CsOs2O6 in Fd-3m; r2SCAN (remark: doubtful); shortest distance from Os to its first shell of neighbours 1.916 Å; longest distance from Os to its first shell of neighbours 1.916 Å